{"compound": "RbPbMn2Br8", "space_group": "P-3, no. 147", "method": "r²SCAN+U+rVV10", "magnetic polarization J [T]": 0.27, "Fermi-level spin polarization [%]": 100}
{"compound": "CeAu2Cd", "space_group": "Fm-3m, no. 225", "method": "r2SCAN meta-GGA", "magnetic polarization J [T]": 0.15, "Fermi-level spin polarization [%]": 16}